Relaxed structures from a DFT study of Zr on Ge's site in Ge4SeS3 (P-1)

They can include metastable forms and reference structures, such as a clean host or a free molecule. Learned potentials proposed many of the starting structures, and made any amorphous part.

A periodic cell (Ge31S24Se8Zr, charge +2), relaxed in r2SCAN+rVV10 with forces of up to 0.17 eV/Å left:
64
Lattice="2.3529 -11.3034 -0.0003 -11.5463 -0.0593 -0.0006 -3.515 2.8268 -10.6645" pbc="T T T"
Ge -1.199 -7.378 -9.539
Ge -6.893 -7.368 -9.394
Ge -10.375 -4.547 -9.445
Ge -7.996 -1.762 -9.441
Ge -5.726 1.015 -9.395
Ge -2.19 -1.812 -9.305
Ge -11.49 1.033 -9.337
Ge -4.496 -4.654 -9.215
S -3.528 -7.865 -9.119
S -9.283 -7.823 -9.091
S -10.385 -2.143 -9.12
S -8.099 0.646 -9.077
S -12.741 -5.002 -9.038
S -4.55 -2.249 -9.024
S -13.866 0.561 -8.997
S -6.93 -4.969 -8.908
Se -0.67 -7.675 -6.976
S -10.029 -4.959 -7.009
S -5.193 0.618 -7.014
S -10.947 0.651 -6.989
Se -6.386 -7.779 -6.918
S -3.799 -5.12 -6.877
Se -7.518 -2.107 -6.922
Ge -9.685 -7.391 -6.768
Se -1.613 -2.251 -6.821
Ge -3.86 -7.55 -6.715
Ge -5.007 -1.779 -6.67
Ge -10.675 -1.727 -6.725
Ge -8.573 1.012 -6.695
Ge -2.868 0.988 -6.652
Ge -7.512 -4.581 -6.556
Zr -1.253 -4.91 -6.488
Ge -9.865 -9.552 -3.971
Ge -4.183 -9.51 -3.994
Ge -11.103 -3.922 -3.954
Ge -5.316 -3.907 -4.041
Ge -8.868 -1.074 -4.001
Ge -3.064 -1.073 -4.017
Ge -7.679 -6.812 -3.946
Ge -1.876 -6.732 -3.946
Se -6.347 -0.733 -3.773
S -7.504 -9.201 -3.652
S -1.785 -9.082 -3.736
Se -10.921 -6.433 -3.748
Se -5.171 -6.414 -3.748
S -8.786 -3.512 -3.743
S -2.93 -3.504 -3.748
Se -12.101 -0.783 -3.749
S -2.306 -6.3 -1.653
S -5.82 -3.523 -1.685
S -0.047 -3.481 -1.662
S -3.483 -0.655 -1.652
S -4.6 -9.171 -1.602
S 1.158 -9.142 -1.592
S -8.08 -6.347 -1.561
S -9.237 -0.708 -1.605
Ge -2.447 -3.869 -1.383
Ge -6.977 -9.597 -1.297
Ge -1.249 -9.543 -1.338
Ge -4.684 -6.756 -1.268
Ge -8.198 -3.91 -1.339
Ge -11.604 -1.11 -1.275
Ge -5.858 -1.101 -1.289
Ge -10.454 -6.789 -1.233

A periodic cell (Ge31S24Se8Zr, atomic moments summing to 1.2 μB), relaxed in r2SCAN+rVV10 with forces of up to 0.16 eV/Å left:
64
Lattice="2.3529 -11.3034 -0.0003 -11.5463 -0.0593 -0.0006 -3.515 2.8268 -10.6645" pbc="T T T"
Ge -6.881 -7.417 -9.411
Ge -1.132 -7.29 -9.416
Ge -8.009 -1.778 -9.42
Ge -5.721 1.074 -9.386
Ge -10.359 -4.625 -9.34
Ge -4.52 -4.648 -9.291
Ge -2.205 -1.772 -9.307
Ge -11.504 1.018 -9.344
S -9.266 -7.867 -9.079
S -3.497 -7.816 -9.086
S -10.379 -2.204 -9.079
S -4.58 -2.21 -9.086
S -8.103 0.646 -9.083
S -6.932 -4.998 -9.033
S -13.881 0.626 -9
S -12.708 -4.979 -8.845
S -9.8 -5.034 -6.977
S -10.945 0.614 -7
S -5.2 0.654 -7.019
Se -6.434 -7.808 -6.934
Se -0.633 -7.609 -6.901
S -4.097 -5.062 -6.917
Se -7.513 -2.132 -6.929
Se -1.69 -2.125 -6.825
Ge -9.609 -7.433 -6.712
Ge -3.888 -7.411 -6.693
Ge -10.749 -1.774 -6.701
Ge -5.002 -1.758 -6.736
Ge -8.588 0.998 -6.708
Ge -7.403 -4.65 -6.643
Ge -2.871 1.076 -6.643
Zr -1.648 -4.816 -6.203
Ge -5.387 -3.916 -4.078
Ge -3.033 -1.102 -4.124
Ge -9.9 -9.549 -3.959
Ge -4.178 -9.474 -3.995
Ge -7.699 -6.79 -3.96
Ge -11.077 -3.986 -4.018
Ge -8.87 -1.116 -3.999
Ge -1.786 -6.699 -3.945
S -2.911 -3.573 -3.893
Se -5.176 -6.415 -3.76
Se -12.092 -0.785 -3.774
Se -6.353 -0.708 -3.78
S -7.529 -9.19 -3.679
S -1.776 -9.059 -3.736
S -8.711 -3.536 -3.72
Se -10.831 -6.488 -3.647
S -2.295 -6.29 -1.671
S -5.762 -3.525 -1.69
S -0.041 -3.523 -1.708
S -3.471 -0.682 -1.71
S -4.615 -9.161 -1.606
S 1.177 -9.182 -1.565
S -8.013 -6.365 -1.559
S -9.257 -0.71 -1.613
Ge -2.433 -3.877 -1.479
Ge -7.015 -9.592 -1.313
Ge -1.228 -9.571 -1.334
Ge -4.698 -6.744 -1.274
Ge -8.162 -3.93 -1.343
Ge -11.635 -1.148 -1.29
Ge -5.834 -1.109 -1.308
Ge -10.385 -6.817 -1.159

A periodic cell (Ge31S24Se8Zr, charge -2), relaxed in r2SCAN+rVV10 with forces of up to 0.16 eV/Å left:
64
Lattice="2.3529 -11.3034 -0.0003 -11.5463 -0.0593 -0.0006 -3.515 2.8268 -10.6645" pbc="T T T"
Ge -6.881 -7.423 -9.409
Ge -1.113 -7.265 -9.37
Ge -4.512 -4.648 -9.376
Ge -7.985 -1.782 -9.416
Ge -11.492 0.997 -9.356
Ge -5.709 1.084 -9.425
Ge -10.329 -4.652 -9.332
Ge -13.719 -1.853 -9.312
S -9.263 -7.892 -9.064
S -3.476 -7.813 -9.1
S -6.916 -4.998 -9.073
S -10.345 -2.247 -9.068
S -4.543 -2.212 -9.1
S -8.095 0.656 -9.098
S -13.871 0.612 -9.022
S -12.687 -4.939 -8.791
S -9.72 -5.057 -6.966
S -4.073 -5.121 -6.972
S -10.918 0.565 -7.002
S -5.186 0.641 -7.017
Se -6.476 -7.789 -6.906
Se -7.503 -2.128 -6.912
Se -0.643 -7.541 -6.841
Se -1.677 -2.129 -6.784
Ge -9.575 -7.456 -6.674
Ge -3.871 -7.455 -6.671
Ge -4.948 -1.747 -6.711
Ge -8.576 1.003 -6.703
Ge -7.342 -4.654 -6.634
Ge -10.678 -1.827 -6.646
Ge -2.873 1.044 -6.637
Zr -1.729 -4.818 -6.171
Ge -3.11 -1.061 -4.154
Ge -11.148 -3.984 -4.064
Ge -5.474 -3.88 -4.074
Ge -9.954 -9.529 -3.965
Ge -4.193 -9.463 -4
Ge -7.728 -6.786 -3.98
Ge -1.815 -6.643 -3.99
Ge -8.924 -1.133 -4.008
S -2.947 -3.55 -3.938
Se -5.181 -6.398 -3.773
Se -12.128 -0.786 -3.79
Se -6.373 -0.707 -3.779
S -7.56 -9.193 -3.686
S -1.794 -9.029 -3.742
Se -10.812 -6.5 -3.67
S -8.71 -3.551 -3.723
S -2.326 -6.262 -1.708
S -5.794 -3.524 -1.673
S -0.107 -3.517 -1.745
S -3.516 -0.675 -1.677
S -4.632 -9.173 -1.601
S 1.149 -9.19 -1.559
S -8.017 -6.386 -1.569
S -9.299 -0.723 -1.617
Ge -2.506 -3.847 -1.51
Ge -8.202 -3.949 -1.357
Ge -7.056 -9.603 -1.319
Ge -1.277 -9.559 -1.324
Ge -4.735 -6.751 -1.286
Ge -5.877 -1.098 -1.285
Ge -0.158 -1.085 -1.306
Ge -10.408 -6.815 -1.183

A periodic cell (Ge31S24Se8Zr, charge -2, atomic moments summing to 1.1 μB), relaxed in r2SCAN+rVV10 with forces of up to 0.14 eV/Å left:
64
Lattice="2.3529 -11.3034 -0.0003 -11.5463 -0.0593 -0.0006 -3.515 2.8268 -10.6645" pbc="T T T"
Ge -6.846 -7.441 -9.396
Ge -1.099 -7.29 -9.387
Ge -7.976 -1.784 -9.425
Ge -5.681 1.082 -9.383
Ge -10.342 -4.637 -9.314
Ge -4.492 -4.647 -9.335
Ge -13.712 -1.824 -9.331
Ge -11.476 0.992 -9.348
S -9.241 -7.89 -9.077
S -3.465 -7.803 -9.087
S -6.9 -5.011 -9.067
S -10.357 -2.218 -9.068
S -4.559 -2.2 -9.119
S -8.079 0.646 -9.093
S -13.856 0.621 -9.001
S -12.685 -4.974 -8.799
S -9.738 -5.061 -6.963
S -10.925 0.592 -6.995
S -5.179 0.649 -7.002
Se -6.424 -7.816 -6.913
Se -0.618 -7.596 -6.857
S -4.108 -5.045 -6.929
Se -7.492 -2.147 -6.929
Se -1.694 -2.113 -6.828
Ge -9.559 -7.47 -6.698
Ge -3.815 -7.379 -6.657
Ge -7.344 -4.672 -6.653
Ge -10.722 -1.803 -6.668
Ge -4.956 -1.767 -6.744
Ge -8.554 0.979 -6.703
Ge -2.833 1.046 -6.613
Zr -1.698 -4.803 -6.146
Ge -5.451 -3.884 -4.065
Ge -3.087 -1.055 -4.139
Ge -9.939 -9.532 -3.974
Ge -4.178 -9.448 -4.009
Ge -7.739 -6.76 -3.959
Ge -1.793 -6.624 -3.968
Ge -11.17 -4.037 -4.05
Ge -8.905 -1.13 -4.003
S -2.958 -3.538 -3.918
Se -5.181 -6.397 -3.769
Se -12.11 -0.793 -3.796
Se -6.361 -0.701 -3.786
S -7.551 -9.176 -3.691
S -1.782 -9.027 -3.728
S -8.739 -3.544 -3.726
Se -10.78 -6.528 -3.647
S -2.329 -6.268 -1.692
S -5.783 -3.527 -1.676
S -0.096 -3.542 -1.743
S -3.486 -0.688 -1.688
S -4.635 -9.16 -1.612
S 1.164 -9.198 -1.554
S -9.284 -0.718 -1.61
S -8.003 -6.369 -1.549
Ge -2.498 -3.859 -1.491
Ge -8.205 -3.927 -1.354
Ge -7.043 -9.589 -1.328
Ge -1.249 -9.56 -1.327
Ge -4.742 -6.738 -1.287
Ge -5.853 -1.102 -1.302
Ge -0.131 -1.097 -1.31
Ge -10.395 -6.821 -1.162

A periodic cell (Ge31S24Se8Zr, charge -1, atomic moments summing to 0.7 μB), relaxed in r2SCAN+rVV10 with forces of up to 0.14 eV/Å left:
64
Lattice="2.3529 -11.3034 -0.0003 -11.5463 -0.0593 -0.0006 -3.515 2.8268 -10.6645" pbc="T T T"
Ge -6.864 -7.429 -9.407
Ge -1.112 -7.271 -9.392
Ge -7.999 -1.78 -9.403
Ge -11.503 1.019 -9.355
Ge -5.704 1.093 -9.387
Ge -4.5 -4.671 -9.317
Ge -10.346 -4.641 -9.311
Ge -2.196 -1.768 -9.294
S -9.253 -7.874 -9.073
S -3.472 -7.805 -9.082
S -6.902 -5.006 -9.057
S -10.369 -2.22 -9.056
S -4.57 -2.216 -9.09
S -8.093 0.649 -9.079
S -13.875 0.629 -8.997
S -12.689 -4.957 -8.8
S -9.74 -5.057 -6.958
S -10.94 0.605 -7.007
S -5.192 0.658 -7.013
Se -6.446 -7.803 -6.923
Se -0.629 -7.577 -6.872
S -4.092 -5.071 -6.91
Se -7.496 -2.141 -6.912
Se -1.701 -2.112 -6.799
Ge -9.564 -7.455 -6.687
Ge -10.745 -1.781 -6.677
Ge -4.986 -1.755 -6.74
Ge -8.583 0.999 -6.701
Ge -3.849 -7.405 -6.649
Ge -7.351 -4.668 -6.644
Ge -2.864 1.099 -6.626
Zr -1.682 -4.811 -6.157
Ge -5.443 -3.91 -4.064
Ge -3.057 -1.094 -4.109
Ge -9.92 -9.533 -3.956
Ge -4.164 -9.449 -3.995
Ge -7.725 -6.771 -3.963
Ge -1.801 -6.644 -3.972
Ge -11.136 -4.046 -4.031
Ge -8.89 -1.134 -3.983
S -2.94 -3.568 -3.897
Se -5.167 -6.409 -3.757
Se -12.1 -0.791 -3.783
Se -6.361 -0.702 -3.782
S -7.536 -9.183 -3.691
S -1.769 -9.026 -3.734
S -8.727 -3.55 -3.721
Se -10.778 -6.532 -3.648
S -2.306 -6.289 -1.688
S -5.795 -3.534 -1.676
S -0.077 -3.55 -1.727
S -3.473 -0.695 -1.693
S -4.611 -9.167 -1.605
S -7.997 -6.379 -1.552
S -9.273 -0.716 -1.604
S 1.178 -9.197 -1.547
Ge -2.475 -3.886 -1.486
Ge -8.199 -3.949 -1.354
Ge -7.022 -9.583 -1.329
Ge -1.232 -9.563 -1.328
Ge -4.72 -6.746 -1.274
Ge -11.659 -1.17 -1.307
Ge -5.843 -1.115 -1.313
Ge -10.389 -6.822 -1.163

A periodic cell (Ge31S24Se8Zr, charge +1, atomic moments summing to 0.6 μB), relaxed in r2SCAN+rVV10 with forces of up to 0.18 eV/Å left:
64
Lattice="2.3529 -11.3034 -0.0003 -11.5463 -0.0593 -0.0006 -3.515 2.8268 -10.6645" pbc="T T T"
Ge -6.894 -7.405 -9.413
Ge -1.168 -7.29 -9.423
Ge -8.015 -1.764 -9.426
Ge -5.726 1.062 -9.388
Ge -10.356 -4.613 -9.347
Ge -4.518 -4.626 -9.294
Ge -2.215 -1.763 -9.309
Ge -11.499 1.014 -9.342
S -9.277 -7.862 -9.079
S -3.523 -7.826 -9.082
S -10.386 -2.196 -9.079
S -4.589 -2.2 -9.08
S -8.109 0.656 -9.082
S -6.925 -4.984 -9.021
S -13.88 0.624 -8.993
S -12.713 -4.96 -8.859
S -9.818 -5.024 -6.979
S -10.952 0.617 -6.996
S -5.205 0.651 -7.017
Se -6.44 -7.798 -6.924
Se -0.659 -7.604 -6.899
S -4.026 -5.089 -6.921
Se -7.524 -2.119 -6.935
Se -1.701 -2.114 -6.821
Ge -3.924 -7.481 -6.692
Ge -9.64 -7.426 -6.726
Ge -10.75 -1.767 -6.699
Ge -5.015 -1.755 -6.726
Ge -8.594 0.995 -6.705
Ge -7.42 -4.63 -6.644
Ge -2.882 1.058 -6.638
Zr -1.611 -4.805 -6.234
Ge -5.325 -3.923 -4.088
Ge -3.018 -1.086 -4.12
Ge -9.886 -9.555 -3.963
Ge -4.193 -9.488 -3.992
Ge -7.682 -6.803 -3.955
Ge -11.064 -4.015 -3.982
Ge -8.869 -1.1 -4.006
Ge -1.786 -6.713 -3.946
S -2.882 -3.565 -3.879
Se -5.163 -6.419 -3.759
Se -12.082 -0.789 -3.764
Se -6.354 -0.716 -3.782
S -7.522 -9.197 -3.668
S -1.791 -9.068 -3.739
Se -10.835 -6.501 -3.655
S -8.74 -3.533 -3.741
S -2.288 -6.291 -1.674
S -5.768 -3.526 -1.71
S -0.021 -3.519 -1.691
S -3.469 -0.675 -1.716
S -4.617 -9.163 -1.601
S 1.174 -9.182 -1.567
S -8.013 -6.364 -1.562
S -9.246 -0.715 -1.616
Ge -2.414 -3.882 -1.459
Ge -8.156 -3.929 -1.352
Ge -7.006 -9.597 -1.304
Ge -1.23 -9.567 -1.343
Ge -4.693 -6.747 -1.27
Ge -11.618 -1.14 -1.284
Ge -5.83 -1.108 -1.313
Ge -10.381 -6.825 -1.167

A periodic cell (Ge31S24Se8Zr, charge +2), relaxed in r2SCAN+rVV10 with forces of up to 0.19 eV/Å left:
64
Lattice="2.3529 -11.3034 -0.0003 -11.5463 -0.0593 -0.0006 -3.515 2.8268 -10.6645" pbc="T T T"
Zr -12.319 -7.664 -9.713
Ge -6.981 -7.303 -9.58
Ge -2.406 -1.642 -9.563
Ge -4.554 -4.575 -9.451
Ge -8.026 -1.768 -9.413
Ge -10.138 -4.581 -9.334
Ge -5.705 0.893 -9.33
Ge -11.59 1.091 -9.338
S -3.299 -7.982 -9.192
S -12.515 -5.132 -9.192
S -9.517 -7.791 -9.088
S -6.937 -4.952 -9.087
S -10.39 -2.185 -9.098
S -4.696 -2.172 -9.091
S -8.113 0.633 -9.081
S -14.022 0.87 -9.076
Se -6.386 -7.766 -7.101
S -3.923 -5.054 -7.125
Se -1.808 -2.061 -7.083
Se -0.692 -7.673 -6.961
S -9.751 -4.998 -6.951
S -11.018 0.668 -7.019
Se -7.532 -2.147 -6.905
S -5.227 0.626 -6.943
Ge -3.819 -7.446 -6.838
Ge -1.584 -4.614 -6.82
Ge -10.858 -1.743 -6.764
Ge -9.719 -7.38 -6.651
Ge -7.36 -4.668 -6.67
Ge -5.017 -1.783 -6.67
Ge -8.632 1.042 -6.748
Ge -2.892 1.095 -6.643
Ge -8.768 -1.214 -4.116
Ge -5.301 -3.89 -4.003
Ge -3.11 -1.108 -3.976
Ge -4.077 -9.541 -3.912
Ge -7.686 -6.744 -3.929
Ge -11.06 -3.955 -3.932
Ge -9.933 -9.517 -3.813
Ge -1.897 -6.768 -3.837
Se -5.167 -6.413 -3.776
S -8.685 -3.599 -3.67
S -2.928 -3.504 -3.701
Se -6.291 -0.764 -3.732
Se -12.123 -0.747 -3.71
S -7.549 -9.173 -3.608
S -1.737 -9.152 -3.464
Se -10.941 -6.45 -3.54
S -9.201 -0.747 -1.678
S -5.757 -3.565 -1.612
S -3.44 -0.755 -1.585
S -4.692 -9.18 -1.526
S -7.996 -6.364 -1.547
S -2.348 -6.287 -1.526
S -0.039 -3.41 -1.533
Ge -6.991 -9.675 -1.376
S 1.275 -9.235 -1.366
Ge -4.742 -6.692 -1.254
Ge -8.138 -3.934 -1.298
Ge -2.49 -3.848 -1.313
Ge -11.543 -1.126 -1.337
Ge -5.831 -1.172 -1.241
Ge -1.17 -9.701 -1.101
Ge -10.308 -6.821 -1.033

A periodic cell (Ge31S24Se8Zr), relaxed in r2SCAN+rVV10 with forces of up to 0.16 eV/Å left:
64
Lattice="2.3529 -11.3034 -0.0003 -11.5463 -0.0593 -0.0006 -3.515 2.8268 -10.6645" pbc="T T T"
Zr -12.486 -7.578 -9.811
Ge -6.997 -7.334 -9.537
Ge -2.389 -1.609 -9.55
Ge -10.27 -4.588 -9.391
Ge -4.543 -4.573 -9.409
Ge -8.069 -1.722 -9.439
Ge -11.552 1.049 -9.365
Ge -5.72 1.033 -9.394
S -3.415 -7.919 -9.157
S -12.599 -5.047 -9.186
S -9.493 -7.843 -9.123
S -6.939 -4.953 -9.099
S -10.419 -2.163 -9.092
S -4.682 -2.161 -9.104
S -8.165 0.668 -9.102
S -13.983 0.894 -9.114
S -3.97 -5.011 -7.074
Se -6.431 -7.779 -7.02
Se -0.705 -7.663 -6.989
S -9.767 -5.014 -7.001
Se -1.817 -2.035 -7.036
S -11.009 0.651 -7.002
S -5.197 0.654 -6.987
Se -7.535 -2.144 -6.946
Ge -3.877 -7.422 -6.806
Ge -1.614 -4.581 -6.813
Ge -10.852 -1.752 -6.75
Ge -9.737 -7.406 -6.706
Ge -7.393 -4.676 -6.705
Ge -5.018 -1.739 -6.69
Ge -8.632 1.019 -6.745
Ge -2.864 1.128 -6.679
Ge -8.708 -1.213 -4.125
Ge -5.286 -3.87 -3.974
Ge -4.081 -9.531 -3.909
Ge -7.667 -6.8 -3.893
Ge -1.89 -6.747 -3.856
Ge -11.041 -3.907 -3.916
Ge -3.044 -1.067 -3.939
Ge -9.885 -9.538 -3.812
Se -6.213 -0.758 -3.778
Se -5.155 -6.408 -3.734
S -8.65 -3.618 -3.713
S -2.911 -3.475 -3.664
Se -10.934 -6.417 -3.579
Se -12.045 -0.732 -3.63
S -7.522 -9.221 -3.538
S -1.727 -9.138 -3.507
S -9.038 -0.86 -1.731
S -5.773 -3.53 -1.599
S -3.43 -0.704 -1.567
S -4.679 -9.212 -1.512
S -8.008 -6.362 -1.532
S -2.32 -6.282 -1.52
S 0.011 -3.392 -1.503
S 1.23 -9.21 -1.364
Ge -7.041 -9.84 -1.274
Ge -8.166 -3.902 -1.321
Ge -2.43 -3.832 -1.273
Ge -4.713 -6.749 -1.211
Ge -5.858 -1.121 -1.248
Ge -11.429 -1.042 -1.228
Ge -1.228 -9.643 -1.128
Ge -10.338 -6.784 -1.063

A periodic cell (Ge31S24Se8Zr, charge +1, atomic moments summing to 0.6 μB), relaxed in r2SCAN+rVV10 with forces of up to 0.13 eV/Å left:
64
Lattice="2.3529 -11.3034 -0.0003 -11.5463 -0.0593 -0.0006 -3.515 2.8268 -10.6645" pbc="T T T"
Zr -12.426 -7.597 -9.776
Ge -6.988 -7.338 -9.518
Ge -2.377 -1.637 -9.523
Ge -10.234 -4.586 -9.358
Ge -4.545 -4.591 -9.412
Ge -8.044 -1.757 -9.422
Ge -5.733 0.977 -9.352
Ge -11.57 1.075 -9.348
S -3.385 -7.952 -9.169
S -12.572 -5.051 -9.186
S -9.466 -7.823 -9.079
S -6.938 -4.965 -9.088
S -10.395 -2.173 -9.098
S -4.678 -2.178 -9.095
S -8.135 0.634 -9.083
S -13.988 0.852 -9.088
S -3.952 -5.034 -7.088
Se -6.422 -7.784 -7.033
Se -0.687 -7.682 -6.997
S -9.761 -5.004 -6.977
Se -1.81 -2.05 -7.039
S -5.211 0.634 -6.975
S -11.006 0.659 -7.009
Se -7.524 -2.158 -6.929
Ge -3.854 -7.437 -6.827
Ge -1.597 -4.605 -6.827
Ge -10.852 -1.747 -6.762
Ge -9.726 -7.394 -6.658
Ge -7.379 -4.682 -6.688
Ge -5.013 -1.766 -6.69
Ge -8.629 1.02 -6.737
Ge -2.871 1.105 -6.659
Ge -8.736 -1.231 -4.145
Ge -5.294 -3.888 -3.999
Ge -3.08 -1.097 -3.96
Ge -4.092 -9.54 -3.915
Ge -7.68 -6.776 -3.922
Ge -1.899 -6.759 -3.855
Ge -11.053 -3.943 -3.938
Ge -9.903 -9.538 -3.816
Se -5.161 -6.415 -3.759
Se -6.255 -0.766 -3.756
S -8.669 -3.619 -3.694
S -2.922 -3.498 -3.683
Se -12.094 -0.748 -3.688
S -7.532 -9.2 -3.585
Se -10.94 -6.441 -3.565
S -1.75 -9.147 -3.491
S -9.119 -0.807 -1.744
S -5.762 -3.556 -1.611
S -3.435 -0.732 -1.576
S -4.69 -9.197 -1.519
S -8.005 -6.364 -1.546
S -2.336 -6.286 -1.527
S -0.016 -3.411 -1.524
S 1.246 -9.223 -1.363
Ge -6.99 -9.76 -1.337
Ge -8.147 -3.929 -1.31
Ge -2.465 -3.845 -1.292
Ge -11.453 -1.117 -1.31
Ge -4.73 -6.714 -1.235
Ge -5.832 -1.156 -1.247
Ge -1.194 -9.669 -1.112
Ge -10.327 -6.805 -1.045

A periodic cell (Ge31S24Se8Zr, charge +2), relaxed in r2SCAN+rVV10 with forces of up to 0.19 eV/Å left:
64
Lattice="2.3529 -11.3034 -0.0003 -11.5463 -0.0593 -0.0006 -3.515 2.8268 -10.6645" pbc="T T T"
Ge -1.153 -7.242 -9.647
Ge -5.825 1.07 -9.564
Ge -10.319 -4.57 -9.368
Ge -13.73 -1.87 -9.417
Ge -8.088 -1.767 -9.444
Ge -11.419 0.969 -9.374
S -3.559 -7.748 -9.309
Ge -6.863 -7.327 -9.341
Ge -4.641 -4.621 -9.299
S -9.153 -7.844 -9.159
S -4.616 -2.272 -9.152
S -12.726 -4.953 -9.086
S -10.453 -2.171 -9.076
S -13.826 0.573 -9.14
S -8.161 0.662 -9.113
S -6.989 -4.954 -8.967
S -5.188 0.672 -7.203
Se -0.614 -7.774 -7.135
S -4.006 -5.033 -7.065
Se -6.347 -7.794 -6.965
S -9.862 -5.001 -7.005
S -10.952 0.635 -6.994
Ge -3.827 -7.435 -6.861
Se -7.564 -2.086 -6.942
Se -1.777 -2.111 -6.894
Ge -9.683 -7.411 -6.761
Ge -5.054 -1.702 -6.765
Ge -2.82 1.021 -6.824
Ge -1.609 -4.632 -6.708
Ge -10.812 -1.763 -6.691
Ge -8.573 0.958 -6.727
Ge -7.518 -4.592 -6.552
Ge -3.988 -9.582 -4.02
Ge -1.803 -6.877 -4.018
Ge -11.109 -3.863 -4.003
Ge -8.898 -1.101 -3.994
Ge -7.641 -6.83 -3.894
Ge -5.237 -3.915 -3.935
Ge -3.101 -1.129 -3.852
Ge -9.926 -9.513 -3.829
Se -10.884 -6.399 -3.82
Se -6.365 -0.786 -3.797
Se -5.11 -6.447 -3.739
S -8.729 -3.506 -3.708
S -1.614 -9.269 -3.603
Se -12.175 -0.724 -3.625
S -7.525 -9.204 -3.482
S -2.88 -3.546 -3.527
S -4.308 -9.246 -1.597
S -2.147 -6.588 -1.585
S -8.062 -6.318 -1.571
S -5.813 -3.552 -1.605
S 0.038 -3.512 -1.583
S -9.226 -0.748 -1.571
S 1.02 -8.993 -1.471
S -3.636 -0.606 -1.481
Ge -4.562 -6.831 -1.287
Ge -10.453 -6.614 -1.29
Ge -8.195 -3.91 -1.336
Ge -6.006 -1.163 -1.28
Ge -2.278 -4.002 -1.188
Ge -11.59 -1.169 -1.155
Ge -6.881 -9.698 -1.145
Zr -1.507 -9.387 -0.998

A periodic cell (Ge31S24Se8Zr), relaxed in r2SCAN+rVV10 with forces of up to 0.23 eV/Å left:
64
Lattice="2.3529 -11.3034 -0.0003 -11.5463 -0.0593 -0.0006 -3.515 2.8268 -10.6645" pbc="T T T"
Ge -12.639 -7.347 -9.594
Ge -5.798 1.044 -9.519
Ge -6.818 -7.164 -9.43
Ge -4.728 -4.697 -9.406
Ge -8.06 -1.782 -9.414
Ge -2.251 -1.798 -9.445
Ge -11.452 1.042 -9.402
S -3.518 -7.77 -9.299
Ge -10.304 -4.604 -9.347
S -9.181 -7.802 -9.156
S -4.665 -2.279 -9.165
S -12.745 -4.984 -9.088
S -10.436 -2.189 -9.081
S -13.86 0.595 -9.131
S -8.15 0.676 -9.107
S -7.127 -4.85 -8.91
Se -0.642 -7.777 -7.071
S -4.083 -5.03 -7.134
S -5.192 0.657 -7.143
Se -6.382 -7.744 -7.014
S -9.933 -4.981 -6.953
S -10.968 0.656 -7.021
Ge -3.886 -7.398 -6.852
Se -7.597 -2.056 -6.892
Se -1.799 -2.124 -6.919
Ge -9.694 -7.396 -6.755
Ge -5.068 -1.736 -6.772
Ge -2.823 1.012 -6.792
Ge -1.674 -4.657 -6.729
Ge -10.828 -1.755 -6.713
Ge -8.594 1.023 -6.738
Ge -7.572 -4.579 -6.528
Ge -1.833 -6.875 -3.967
Ge -11.11 -3.876 -3.987
Ge -9.879 -9.505 -3.851
Ge -3.994 -9.532 -3.944
Ge -7.636 -6.801 -3.901
Ge -5.269 -3.888 -3.945
Ge -8.877 -1.087 -3.94
Se -10.912 -6.398 -3.762
Ge -3.103 -1.143 -3.843
Se -5.123 -6.409 -3.743
S -8.736 -3.502 -3.657
Se -12.158 -0.735 -3.67
Se -6.364 -0.744 -3.728
S -7.48 -9.184 -3.557
S -2.893 -3.56 -3.575
S -1.63 -9.243 -3.546
S -8.03 -6.333 -1.556
S -5.806 -3.562 -1.606
S 0.006 -3.5 -1.575
S -4.344 -9.178 -1.532
S 1.126 -9.044 -1.492
S -2.204 -6.549 -1.543
S -9.235 -0.728 -1.546
S -3.561 -0.691 -1.467
Ge -8.168 -3.938 -1.298
Ge -6.878 -9.652 -1.169
Ge -4.601 -6.775 -1.24
Ge -10.432 -6.747 -1.222
Ge -2.318 -3.995 -1.209
Ge -11.617 -1.149 -1.204
Ge -5.879 -1.148 -1.213
Zr -1.35 -9.464 -0.864

A periodic cell (Ge31S24Se8Zr, atomic moments summing to 1.2 μB), relaxed in r2SCAN+rVV10 with forces of up to 0.14 eV/Å left:
64
Lattice="2.3529 -11.3034 -0.0003 -11.5463 -0.0593 -0.0006 -3.515 2.8268 -10.6645" pbc="T T T"
Ge -1.118 -7.312 -9.615
Ge -2.254 -1.762 -9.451
Ge -6.841 -7.254 -9.37
Ge -10.32 -4.603 -9.362
Ge -4.696 -4.635 -9.424
Ge -8.048 -1.797 -9.426
Ge -5.716 0.93 -9.443
Ge -11.433 0.993 -9.398
S -3.516 -7.83 -9.314
S -9.14 -7.838 -9.16
S -12.726 -4.988 -9.1
S -10.429 -2.193 -9.082
S -4.652 -2.185 -9.147
S -13.839 0.613 -9.106
S -8.098 0.627 -9.102
S -7.058 -4.901 -8.958
Se -0.602 -7.769 -7.069
S -4.037 -5.029 -7.149
S -5.162 0.653 -7.066
Se -6.337 -7.792 -6.991
S -9.873 -5.001 -6.984
S -10.934 0.636 -7.02
Ge -3.839 -7.413 -6.875
Se -7.558 -2.094 -6.914
Se -1.783 -2.111 -6.933
Ge -9.663 -7.405 -6.752
Ge -5.019 -1.767 -6.755
Ge -1.664 -4.642 -6.728
Ge -10.814 -1.772 -6.708
Ge -8.557 0.97 -6.729
Ge -2.79 1.022 -6.747
Ge -7.514 -4.603 -6.574
Ge -1.872 -6.825 -3.972
Ge -11.128 -3.884 -3.973
Ge -5.315 -3.892 -3.982
Ge -8.853 -1.095 -3.957
Ge -3.971 -9.529 -3.95
Ge -7.652 -6.821 -3.931
Ge -3.132 -1.102 -3.91
Ge -9.892 -9.515 -3.824
Se -5.147 -6.416 -3.783
Se -10.936 -6.403 -3.741
S -8.755 -3.507 -3.679
S -2.942 -3.526 -3.677
Se -6.334 -0.757 -3.742
Se -12.154 -0.735 -3.715
S -7.473 -9.198 -3.576
S -1.662 -9.169 -3.452
S -8.07 -6.33 -1.589
S -2.281 -6.347 -1.592
S -5.821 -3.593 -1.624
S -0.042 -3.48 -1.594
S -9.243 -0.717 -1.571
S -4.369 -9.177 -1.546
S 1.148 -9.092 -1.466
S -3.506 -0.812 -1.529
Ge -4.633 -6.751 -1.29
Ge -8.188 -3.928 -1.33
Ge -2.429 -3.887 -1.311
Ge -6.852 -9.632 -1.227
Ge -10.442 -6.769 -1.229
Ge -5.825 -1.162 -1.246
Ge -11.634 -1.13 -1.249
Zr -1.342 -9.65 -0.823
